Calculated properties

Calculations on GaGe₃Cl₇ (C2/m) with r2SCAN+rVV10 yield a hole mass 14° off [101] of 0.76 m_0, a hole effective mass along the b axis of 0.79 m_0 and a hole mass 2° off [101̄] of 4.1 m_0.
Calculations on Rb2AgBaCl5 (Cmc21) with r2SCAN+rVV10 yield a hole effective mass along the a axis of 1.8 m_0 and a m*h,∥c of 9.1 m_0.
Calculations on SrV₂O₆ (C2/m) with r2SCAN meta-GGA yield a hole effective mass along the b axis of 5.8 m_0, a mh at 6° to [100] of 8.0 m_0 and an effective mass of holes at 6° to the ab-plane normal of 13 m_0.
With r2SCAN meta-GGA, we obtain for Ba₅B₄O₁₀F₂ (C2/c) a m*h,∥c of 3.2 m_0 and a hole effective mass along the b axis of 8.9 m_0.
With r2SCAN meta-GGA, we obtain for BaHfSi₃O₉ (P6̄c2) a hole effective mass mh* in the (001) plane of 9.0 m_0 and a m*h,∥c of 1.3 m_0.
Calculations on C19H13BF2N2O2 (Cc) with r2SCAN+rVV10 yield a hole effective mass at 4° from the normal to the bc plane of 8.6 m_0, an effective mass of holes at 4° to the c-axis of 9.9 m_0 and a hole effective mass along the b axis of 14 m_0.
With r2SCAN+rVV10, we obtain for Na3Mn2Se4 (C2/c) a mh at 15° to [100] of 7.2 m_0, an effective mass of holes at 15° to the ab-plane normal of 9.7 m_0 and a hole effective mass along the b axis of 9.9 m_0.
With r2SCAN+rVV10, we obtain for Tl2SeBr4Cl2 (I4/mmm) a hole effective mass mh* in the (001) plane of 1.2 m_0 and a m*h,∥c of 3.7 m_0.
With r2SCAN+rVV10, we obtain for C₄H₇AsO₂S₂ (Fdd2) a hole effective mass along the a axis of 1.4 m_0, a m*h,∥c of 5.3 m_0 and a hole effective mass along the b axis of 26 m_0.
Calculations on CsKCd2P2 (P-3m1) with r2SCAN+rVV10 yield a hole effective mass mh* in the (001) plane of 0.28 m_0 and a m*h,∥c of 7.0 m_0.
Calculations on KSF₅ (Pnma) with r2SCAN meta-GGA yield a m*h,∥c of 7.7 m_0, a hole effective mass along the b axis of 14 m_0 and a hole effective mass along the a axis of 36 m_0.
With r2SCAN meta-GGA, we obtain for CeCuOTe (P2₁/m) a hole effective mass along the b axis of 8.3 m_0, a hole effective mass at 19° from the normal to the bc plane of 11 m_0 and an effective mass of holes at 19° to the c-axis of 20 m_0.
With r2SCAN+rVV10, we obtain for RbTlHg2Se4 (I222) a hole effective mass along the b axis of 1.6 m_0, a hole effective mass along the a axis of 1.8 m_0 and a m*h,∥c of 6.7 m_0.
Calculations on C₁₂H₁₄AgF₆N₆P (C2/c) with r2SCAN+rVV10 yield a hole effective mass along the a axis of 2.1 m_0 and a hole effective mass along the b axis of 12 m_0.
Calculations on K₂Ag₂HfS₄ (C222) with r2SCAN+rVV10 yield a hole effective mass along the a axis of 0.58 m_0, a m*h,∥c of 0.64 m_0 and a hole effective mass along the b axis of 39 m_0.
Calculations on SrCu2GeSe4 (Pmn21) with r2SCAN+rVV10 yield a hole effective mass along the b axis of 0.48 m_0, a hole effective mass along the a axis of 1.4 m_0 and a m*h,∥c of 1.5 m_0.
Calculations on Rb₂K₂OAt₂ (I4/mmm) with r2SCAN+rVV10 yield a hole effective mass mh* in the (001) plane of 1.6 m_0.
Calculations on BiNbO4 (Cmc21) with r2SCAN meta-GGA yield a hole effective mass along the a axis of 0.95 m_0, a m*h,∥c of 6.0 m_0 and a hole effective mass along the b axis of 8.8 m_0.
With r2SCAN meta-GGA, we obtain for SrHf(PO₄)₂ (C2/c) a hole effective mass along the b axis of 3.3 m_0, an effective mass of holes at 12° to the ab-plane normal of 7.0 m_0 and a mh at 12° to [100] of 23 m_0.
Calculations on BaNb2V2O11 (R-3m) with r2SCAN meta-GGA yield a hole effective mass mh* in the (001) plane of 1.5 m_0.
With r2SCAN+U+rVV10, we obtain for GaCrF₃ (P1̄) a hole mass 4° off [110] of 0.21 m_0, a hole mass 6° off [11̄1̄] of 2.9 m_0 and a hole mass 12° off [101] of 5.3 m_0.
With r2SCAN+rVV10, we obtain for Sc2Se3 (R-3m) a hole effective mass mh* in the (001) plane of 0.96 m_0 and a m*h,∥c of 0.36 m_0.
With r2SCAN+rVV10, we obtain for C₁₄H₁₄F₂N₂NiO₁₀S₂ (P1̄) a hole mass 13° off [111] of 11 m_0 and a hole mass 18° off [11̄1̄] of 36 m_0.
Calculations on V4O3F9 (P1) with r2SCAN+U yield a hole effective mass along the a axis of 1.8 m_0.